{"formula": "Al0.875Ga0.125Sb/InAs interface on a (001) InAs substrate", "xc": "HSE06 + SOC", "conduction band lineup (second layer measured from the first layer) [eV]": -1.34, "valence band lineup (first layer measured from the second layer) [eV]": 0.279, "calculated band gap of the first layer [eV]": 1.36, "calculated band gap of the second layer [eV]": 0.300}
{"formula": "Al0.25Ga0.75N/GaN interface on a (10−10) GaN substrate", "expt.": "the interface of GaN with Al0.25Ga0.75N: conduction band offset = 0.36 eV (in size)", "xc": "HSE06 + SOC", "conduction band lineup (second layer measured from the first layer) [eV]": -0.240, "calculated band gap of the first layer [eV]": 3.62, "calculated band gap of the second layer [eV]": 3.22}
{"formula": "MgSe0.3125Te0.6875/CdS0.3125Se0.125Te0.5625 interface on a (001) MgSe0.3125Te0.6875 substrate", "xc": "HSE06 + SOC", "conduction band lineup (second layer measured from the first layer) [eV]": -1.13, "valence band lineup (first layer measured from the second layer) [eV]": -0.448, "calculated band gap of the first layer [eV]": 2.81, "calculated band gap of the second layer [eV]": 1.23}
{"formula": "Si/Si0.625Ge0.375 interface on a (110) Si0.625Ge0.375 substrate", "xc": "HSE06 + SOC", "conduction band lineup (second layer measured from the first layer) [eV]": 0.217, "valence band lineup (first layer measured from the second layer) [eV]": -0.217, "calculated band gap of the first layer [eV]": 1.01, "calculated band gap of the second layer [eV]": 1.01}
{"formula": "In0.5Al0.5P/ZnSe interface on a (110) Ge substrate", "xc": "HSE06 + SOC", "remark": "this method failed a lab check: barrier for electrons", "conduction band lineup (second layer measured from the first layer) [eV]": -0.104}
{"formula": "ZnSe0.5625Te0.4375/MgS0.3125Se0.4375Te0.25 interface on a (001) InP substrate", "xc": "HSE06 + SOC", "conduction band lineup (second layer measured from the first layer) [eV]": 0.233, "valence band lineup (first layer measured from the second layer) [eV]": 0.788, "calculated band gap of the first layer [eV]": 1.88, "calculated band gap of the second layer [eV]": 2.91}
{"formula": "In0.6875Ga0.3125As/In0.4375Al0.1875Ga0.375As0.375P0.625 interface on a (001) InP substrate", "xc": "HSE06 + SOC", "conduction band lineup (second layer measured from the first layer) [eV]": 0.593, "valence band lineup (first layer measured from the second layer) [eV]": 0.281, "calculated band gap of the first layer [eV]": 0.477, "calculated band gap of the second layer [eV]": 1.35}
{"formula": "In0.875Ga0.125As/In0.8125Al0.1875As0.8125P0.1875 on In0.875Al0.125As(001)", "xc": "HSE06 + SOC", "conduction band lineup (second layer measured from the first layer) [eV]": 0.328, "valence band lineup (first layer measured from the second layer) [eV]": 0.144, "calculated band gap of the first layer [eV]": 0.338, "calculated band gap of the second layer [eV]": 0.810}
{"formula": "In0.375Al0.1875Ga0.4375As/GaAs0.125Sb0.875 interface on a (001) InP substrate", "xc": "HSE06 + SOC", "conduction band lineup (second layer measured from the first layer) [eV]": 0.543, "valence band lineup (first layer measured from the second layer) [eV]": -0.810, "calculated band gap of the first layer [eV]": 0.926, "calculated band gap of the second layer [eV]": 0.659}
{"formula": "Si0.96875Sn0.03125/Si0.65625Ge0.34375 interface on a (110) Si0.5Ge0.5 substrate", "xc": "HSE06 + SOC", "conduction band lineup (second layer measured from the first layer) [eV]": 0.173, "valence band lineup (first layer measured from the second layer) [eV]": -0.134, "calculated band gap of the first layer [eV]": 0.963, "calculated band gap of the second layer [eV]": 1.00}
{"formula": "Ba0.5Pb0.5ZrO3/Ba0.5Sr0.5ZrO3 on PbZrO3(001)", "xc": "a dielectric-dependent hybrid + SOC", "remark": "this method failed a lab check: barrier for electrons", "conduction band lineup (second layer measured from the first layer) [eV]": 0.325}
{"formula": "GaAs/In0.375Al0.125Ga0.5As0.5625P0.4375 interface on a (001) GaAs substrate", "xc": "HSE06 + SOC", "conduction band lineup (second layer measured from the first layer) [eV]": 0.0656, "valence band lineup (first layer measured from the second layer) [eV]": 0.159, "calculated band gap of the first layer [eV]": 1.30, "calculated band gap of the second layer [eV]": 1.53}
{"formula": "In0.9375Ga0.0625As/In0.875Al0.125As0.375P0.25Sb0.375 interface on a (001) In0.9375Ga0.0625As substrate", "xc": "HSE06 + SOC", "conduction band lineup (second layer measured from the first layer) [eV]": 0.428, "valence band lineup (first layer measured from the second layer) [eV]": -0.255, "calculated band gap of the first layer [eV]": 0.317, "calculated band gap of the second layer [eV]": 0.490}
{"formula": "GaSb/Al0.0625Ga0.9375P0.125Sb0.875 on GaSb(001)", "xc": "HSE06 + SOC", "conduction band lineup (second layer measured from the first layer) [eV]": -0.0637, "valence band lineup (first layer measured from the second layer) [eV]": 0.0389, "calculated band gap of the first layer [eV]": 0.589, "calculated band gap of the second layer [eV]": 0.564}
{"formula": "Hg0.125Zn0.8125Mg0.0625Te/AlSb interface on a (110) GaSb substrate", "xc": "HSE06 + SOC", "remark": "this method failed a lab check: barrier for electrons", "conduction band lineup (second layer measured from the first layer) [eV]": 0.146}
{"formula": "In0.0625Al0.125Ga0.8125As/Al0.8125Ga0.1875As0.8125P0.1875 interface on a (001) GaAs substrate", "xc": "HSE06 + SOC", "conduction band lineup (second layer measured from the first layer) [eV]": 0.0959, "valence band lineup (first layer measured from the second layer) [eV]": 0.491, "calculated band gap of the first layer [eV]": 1.36, "calculated band gap of the second layer [eV]": 1.95}
{"formula": "Si0.96875Ge0.03125/Si0.0625Ge0.9375 on Si(110)", "xc": "HSE06 + SOC", "conduction band lineup (second layer measured from the first layer) [eV]": 0.133, "valence band lineup (first layer measured from the second layer) [eV]": -0.971, "calculated band gap of the first layer [eV]": 1.09, "calculated band gap of the second layer [eV]": 0.257}
{"formula": "Al0.125Ga0.875As/AlAs0.1875P0.8125 interface on a (001) GaAs substrate", "xc": "HSE06 + SOC", "conduction band lineup (second layer measured from the first layer) [eV]": -0.353, "valence band lineup (first layer measured from the second layer) [eV]": 0.768, "calculated band gap of the first layer [eV]": 1.44, "calculated band gap of the second layer [eV]": 1.85}
{"formula": "In0.5Ga0.5P/In0.375Al0.625P interface on a (001) GaAs substrate", "xc": "HSE06 + SOC", "conduction band lineup (second layer measured from the first layer) [eV]": -0.111, "valence band lineup (first layer measured from the second layer) [eV]": 0.312, "calculated band gap of the first layer [eV]": 1.94, "calculated band gap of the second layer [eV]": 2.14}
{"formula": "Al0.25Ga0.75N/Al0.0625Ga0.9375N interface on a (10−10) GaN substrate", "xc": "HSE06 + SOC", "conduction band lineup (second layer measured from the first layer) [eV]": -0.179, "calculated band gap of the first layer [eV]": 3.62, "calculated band gap of the second layer [eV]": 3.32}
{"formula": "MgS/GaAs interface on a (110) Ge substrate", "xc": "HSE06 + SOC", "remark": "this method failed a lab check: barrier for electrons", "conduction band lineup (second layer measured from the first layer) [eV]": -0.537}
{"formula": "Ba0.5Pb0.5Hf0.5Ti0.5O3/Ba0.5Sr0.5Zr0.75Sn0.25O3 interface on a (001) Ba0.5Pb0.5Hf0.5Ti0.5O3 substrate", "xc": "a dielectric-dependent hybrid + SOC", "remark": "this method failed a lab check: barrier for electrons", "conduction band lineup (second layer measured from the first layer) [eV]": 1.48}
{"formula": "SrSnO3/BiGaO3 on KSbO3(001)", "xc": "a dielectric-dependent hybrid + SOC", "remark": "this method failed a lab check: barrier for electrons", "conduction band lineup (second layer measured from the first layer) [eV]": 0.203}
{"formula": "β-Al0.5Ga1.5O3/β-Al1.5Ga0.5O3 on β-Al1.25Ga0.75O3(001)", "xc": "a dielectric-dependent hybrid + SOC", "conduction band lineup (second layer measured from the first layer) [eV]": 1.02, "calculated band gap of the first layer [eV]": 5.70, "calculated band gap of the second layer [eV]": 6.97}